{"formula": "atomic F at the stepped Ir(211) surface", "case": "the most weakly bound atom of an adsorbed layer of 9.6 F atoms/nm² (7 per cell), with the others left on the surface, most stable site", "xc": "rev-vdW-DF2", "vibrational frequency of F in the fixed host (lowest of three modes) [cm⁻¹]": 104, "vibrational frequency of F in the fixed host (middle of three modes) [cm⁻¹]": 144, "vibrational frequency of F in the fixed host (highest of three modes) [cm⁻¹]": 537}
{"formula": "the transition state for diffusion of F into the Rh(111) surface", "case": "the most weakly bound atom of an adsorbed layer of 5.3 F atoms/nm² (3 per cell), with the others left on the surface, between its most stable site on the surface and that 2.15 to 4.3 Å deep", "xc": "rev-vdW-DF2", "vibrational frequency of F in the fixed host (lower of two modes across the path) [cm⁻¹]": 353, "vibrational frequency of F in the fixed host (higher of two modes across the path) [cm⁻¹]": 453}
{"formula": "saddle-point configuration for an inward F hop at the (Co,Si)-terminated CoSi2(110) surface", "case": "1.2 F atoms/nm², between its most stable site up to 2.15 Å deep and that 2.15 to 4.3 Å deep", "xc": "rev-vdW-DF2", "vibrational frequency of F in the fixed host (lower of two modes across the path) [cm⁻¹]": 253, "vibrational frequency of F in the fixed host (higher of two modes across the path) [cm⁻¹]": 505}
{"formula": "saddle-point configuration for an inward F hop at the Pd(111) surface", "case": "the most weakly bound atom of an adsorbed layer of 5.0 F atoms/nm² (3 per cell), with the others left on the surface, between its most stable site on the surface and that 2.15 to 4.3 Å deep", "xc": "rev-vdW-DF2", "remark": "the saddle leads to a state with a displaced host atom", "vibrational frequency of F in the fixed host (lower of two modes across the path) [cm⁻¹]": 124, "vibrational frequency of F in the fixed host (higher of two modes across the path) [cm⁻¹]": 147}
{"formula": "subsurface F interstitial at the Si-terminated PtSi(011) surface", "case": "axes b < a < c, 1.3 F atoms/nm², most stable site up to 2.37 Å deep", "xc": "rev-vdW-DF2", "vibrational frequency of F in the fixed host (lowest of three modes) [cm⁻¹]": 141, "vibrational frequency of F in the fixed host (middle of three modes) [cm⁻¹]": 251, "vibrational frequency of F in the fixed host (highest of three modes) [cm⁻¹]": 508}